When a neutral S vacancy in stannite Cu2ZnGeS4 (space group I-42m) (32-atom cell, from the pure elements) is calculated with PW91 (remark: doubtful: it includes the strain energy of another functional's geometry), the formation energy E_f is 1.87 eV. When rutile TiO2 (001) (space group P42/mnm) (8.9 Å film) is calculated with WC, the electron affinity (EA) is 3.97 eV. Measurements on TiO2 (rutile, P42/mnm) find an electron affinity of 3.9 eV (approximate). We ran PET-MAD-S 1.6 (machine-learned potential) on the (100) facet of low cristobalite (SiO2) (7.6 Å film) and found that its E_surf is 0.62 J m⁻². In the lab, SiO2 (phase not stated) shows a mean surface energy of 0.3 J/m². When Ta substituting for Ti in ilmenite NiTiO3 (space group R-3) (1 in 8) is calculated with DFT (PBEsol) (remark: doubtful), the total magnetic moment per cell is 15 Bohr magnetons. We ran r2SCAN+rVV10 on a neutral Bi vacancy (site 2 of 2) in GeBi2Se4 (space group R3m) (28-atom cell) and found that its average displacement of first-nearest-neighbor atoms away from the defect site is 0.064 Å and its maximum host-atom displacement Δr_max is 0.488 Å. We ran DFT (PBE) on NiFe (10-10) (space group R-3m) (4.3 Å film) and found that its DOS near E_F (about ±0.2 eV) is 1.095 states/eV per atom, its DOS spin polarization near E_F is -71.15 % and its maximum site-projected spin moment is 2.972 Bohr magnetons. When GeBiSbTe4 (space group R3m) is calculated with rev-vdW-DF2, the cell length a is 4.326 Å and the lattice parameter c is 41.17 Å. When FeB (001) (space group Pnma) (4.0 Å film) is calculated with DFT (PBEsol), the magnetic moment per atom is 0.98 μB per atom.